Simulation summary

CoSi2 (space group Fm-3m), suspended (100)-oriented film, 0.44 nm in thickness,, atomic layers: 3, termination: Si on both faces by DFT-r2SCAN => separation of atomic planes 1 and 2 from the top after relaxation 1.312 angstrom, separation of atomic planes 2 and 3 from the top after relaxation 1.312 angstrom
electron-impact dissociative attachment of ScF2 gas forming ScF and F⁻ by CCSD(T)//ωB97X-D3(BJ) (remark: not checked against measurements) => thermochemical threshold at 0 K 3.09 eV
the gas-phase reaction Ge(iPr)Cl3 → GeHCl3 + propene by PBE0-D3(BJ) (remark: not checked against measurements) => ΔH_298K for the reaction 145.6 kJ/mol, ΔS(298 K, 1 bar) for the reaction 167 J/(mol K)
threefold-coordinated Si with back bonds to one Ge, one O and one Si near the interface of HfO2/SiO2 on Si-strained Si0.75Ge0.25(001), 0.6 Å into the Si0.75Ge0.25 from interface 1, the upper (001) face of Si0.75Ge0.25 against SiO2, Fermi level at the VBM of Si0.75Ge0.25, against H2 molecules by DFT-HSE06 (remark: one site in one model; not checked against measurements) => E_f from the H-passivated site, q = +1 0.98 eV, E_f from the H-passivated site, q = 0 1.24 eV, E_f from the H-passivated site, q = -1 2.38 eV